Computed values

compound & symmetry & system & theory & remark & result \\
\hline
O2 Sb2 Se3 Sr2 & C2/m, no. 12 & - & MACE-MPA-0 (machine-learned potential) & - & formation energy -1.60 eV per atom \\
Ag8Pb & I4/mmm & - & OFR2 & doubtful & electronic density of states near the Fermi level (within about 0.2 eV) 0.231 states/eV per atom \\
Ag2 Be1 Ge1 O4 & I$\bar{4}$, no. 82 & - & r2SCAN0 & - & mean atomic volume 11.6 Å³/atom \\
Ni1 Pt5 Zn4 & P4/mmm, no. 123 & - & PBEsol & - & mean atomic volume 13.7 Å³/atom \\
Mg1 Mo1 N2 & P6$_3$/mmc, no. 194 & - & PBEsol0 & - & computed direct band gap 3.178 eV \\
Sb4 Sc5 Se1 & I4/m, no. 87 & on the lattice of Sc5As4Se & r²SCAN & - & computed band gap 0.00 eV \\
Co2 Ga3 Ni1 & P4/mmm, no. 123 & -1.5% biaxial strain in the (001) plane, other dimensions held & MACE-MPA-0 (machine-learned potential) & doubtful: it relaxed to a cell whose proportions differ from the given one's by over 8% & total energy per atom referenced to zero strain 6.446 meV per atom; mean in-plane stress σ$_∥$ (positive = tensile) -5.921 GPa \\
Al1 Pd6 Ta1 & P4/mmm, no. 123 & +2% uniaxial strain along [001], other dimensions held & r²SCAN & - & nearest-neighbor distance averaged over all atoms 2.765 angstrom; minimum first-shell distance around Ta 2.765 angstrom; first-shell Ta bond distance (max.) 2.772 angstrom \\
EuOBr (europium(III) oxybromide) & P4/nmm, no. 129 & +0.8% uniaxial strain along [001] & rev-vdW-DF2+SOC & - & magnetization M 1.99 μB per atom \\
Sc4CSeS2 & Fmmm & - & r²SCAN & - & computed band gap 0.00 eV \\
F1 K3 Se1 & Pm$\bar{3}$m, no. 221 & - & PBEsol+D3(BJ) & - & mean atomic volume 24.5 Å³/atom \\
C1 Hf2 N4 & P$\bar{3}$m1, no. 164 & +2% biaxial strain in the (0001) plane & PBEsol & doubtful & hole conductivity effective mass (directional harmonic mean) 1.080 mₑ \\